First-principles data

AM05 gives NiPt<sub>4</sub>Ti<sub>5</sub>Ge<sub>5</sub> (R3m) (remark: doubtful: it includes the strain energy of another functional's geometry) a ΔE<sub>f</sub> of -0.79 eV/atom. PBEsol predicts that V2Cr4C3N3 (P3m1) has a bulk modulus B of 364 GPa.